r2SCAN on r2SCAN+rVV10 geometries predicts that a surface Ta atom (bonded to 10 Ta, and to Cl of the adsorbate; 0.1 Å above the adsorbate-free surface's top heavy atom; one of 6 alike) beside reacted Cl2 (split into 2 × Cl (on Ta)) on clean Ta(110) surface (coverage 0.81 × 10¹⁴ cm⁻²) (remark: other products may be lower) has a Bader effective charge of tantalum in the ground state of 0.08 e, a Bader atomic charge q(Ta) in the core-hole final state, hole charge counted of -0.60 e and a range of initial-state Ta 4f7/2 core-level shifts among like atoms (max − min) of 0.16 eV.

r2SCAN predicts that Ta interstitial in a-Ni60Nb40 (geometry-optimized from the largest cavities, site average) (remark: a learned potential made the glass) has an electrons lost by Ta at the lowest-barrier hop's transition state (Bader analysis) of 0.59 e, a VB(Ta) at the TS of the lowest-Ea hop of 15.9 Å^3, a Ta magnetic moment at the saddle point of the easiest hop of 0 μB and a closest-atom distance from Ta at the transition state of the lowest-barrier diffusion hop of 2.38 Å.

r2SCAN predicts that vacancy-mediated migration of tantalum in MoN (space group Pnma) (substituting for Mo, with an Mo vacancy partner, cell setting b < c < a) has a Bader charge on Ta at the saddle point of 2.11 e, a magnetic moment of Ta at the transition state of 0.01 μB, a saddle-point relaxation volume of -0.2 Å^3, a closest Ta-N contact in the saddle-point configuration of 2.08 Å and a closest Ta-Mo contact in the saddle-point configuration of 2.70 Å.

r2SCAN gives Ta migration by the vacancy mechanism in NbAl3 (space group I4/mmm) (on Al's site, paired with a vacancy of Al) a net atomic charge of Ta from Bader analysis, lowest-energy state of -0.14 e, a Ta magnetic moment in the lowest-energy configuration of 0 μB, a ground-state relaxation volume of 2.4 Å^3, a shortest Ta–Nb interatomic distance in the most stable configuration of 2.75 Å and a shortest Ta–Al interatomic distance in the most stable configuration of 2.83 Å.

r2SCAN gives (100) cleavage with Ta replacing Cu atoms at the fracture plane in Cu (space group Fm-3m) (3.92 Ta atoms/nm² (1 per 4 primitive surface cells), charge-neutral supercell, cleaved between atomic layers 1.79 Å apart, Ta on the relaxed cleavage surface) a Bader charge on Ta of 0.98 e, a closest Ta-Cu contact of 2.543 Å and a signed perpendicular distance Δz of Ta above the outermost atom of the host of 0.16 Å.

r2SCAN gives Ta migration by the vacancy mechanism in VN (space group P-6m2) (on V's site, paired with a vacancy of V) a Bader charge on Ta at the saddle point of 2.23 e, a magnetic moment of Ta at the transition state of 0 μB, a saddle-point relaxation volume of 4.9 Å^3, a closest Ta-N contact in the saddle-point configuration of 1.94 Å and a closest Ta-V contact in the saddle-point configuration of 2.34 Å.

r2SCAN on r2SCAN+rVV10 geometries gives a Ta atom (bonded to 5 O, and to O of the surface) of intact adsorbed Ta(OEt)5 on hydroxylated α-Al2O3(0001) termination with 15.3 μ-OH/nm² (coverage 0.73 × 10¹⁴ cm⁻²) a Bader effective charge of tantalum in the ground state of 2.94 e, a Bader atomic charge q(Ta) in the core-hole final state, hole charge counted of 2.78 e and a core-hole-induced increase in the adsorbate's Bader electron count (overestimates CT) of 0.21.

r2SCAN on r2SCAN+rVV10 geometries gives a surface Ta atom (bonded to H and 5 N; 0.7 Å below the adsorbate-free surface's top heavy atom; one of 2 alike) beside intact adsorbed SiH2(NEt2)2 on clean, distorted cubic TaN(100) surface (coverage 0.65 × 10¹⁴ cm⁻²) (remark: the thin slab distorts; the surface is metastable, as it has a lower form) a Bader effective charge of tantalum in the ground state of 1.70 e, a Bader atomic charge q(Ta) in the core-hole final state, hole charge counted of 1.19 e and a range of initial-state Ta 4f7/2 core-level shifts among like atoms (max − min) of 0.07 eV.

r2SCAN gives Ta_{i} in ZrC (space group Fm-3m) a Bader charge on Ta of 1.34 e, an atomic magnetic moment of tantalum of 0 μB, an Ω_rel of 28.2 Å^3, a closest Ta-C contact of 2.03 Å and a closest Ta-Zr contact of 2.51 Å.

r2SCAN on r2SCAN+rVV10 geometries gives a Ta atom (in Cl4Ta; bonded to 4 Cl, and to 2 O of the surface) of the adsorbed product of the step O-H* + TaCl5 → O-TaCl4* + HCl on monoclinic ZrO2(-111) hydroxylated to 4.5 bridged OH groups/nm² (coverage 0.75 × 10¹⁴ cm⁻²) (remark: the product may have lower forms) a Bader effective charge of tantalum in the ground state of 2.64 e, a Bader atomic charge q(Ta) in the core-hole final state, hole charge counted of 2.42 e and a core-hole-induced increase in the adsorbate's Bader electron count (overestimates CT) of 0.57.

r2SCAN gives Ta on Si's site in Mo3Si (space group Pm-3n) a Bader charge on Ta of 0.61 e, an atomic magnetic moment of tantalum of 0 μB, an Ω_rel of 8.2 Å^3 and a closest Ta-Mo contact of 2.78 Å.